When YZr5Zn6 in Immm is calculated with hybrid DFT (HSE06) (remark: doubtful: it includes the strain energy of another functional's geometry), the formation energy is -0.28 eV/atom.
When LaAuO in P4/nmm is calculated with MS-PBEl (remark: doubtful: it includes the strain energy of another functional's geometry), the formation energy is -2.21 eV/atom.
When a two-dimensional structure of VMn3Te8 in R-3m (1 layer thick) is calculated with DFT (r2SCAN) (remark: doubtful: it includes the strain energy of another functional's geometry), the formation energy is -0.39 eV/atom.
We ran MACE-MPA-0 (machine-learned potential) on Zr2Au2In in P42/mnm and found that its formation energy is -0.51 eV/atom.
We ran vdW-DF3-opt2 on VMo in Pm-3m and found that its formation energy is -0.13 eV/atom.
We ran AM05 on Zr2VCo3 in P63/mmc (remark: doubtful: it includes the strain energy of another functional's geometry) and found that its formation energy is -0.36 eV/atom.
When Cd3HgS4 in Pmn21 is calculated with DFT (r2SCAN), the formation energy is -0.64 eV/atom.
We ran DFT-PBEsol on Zr3PdHg4 in I4/mmm and found that its formation energy is -0.23 eV/atom.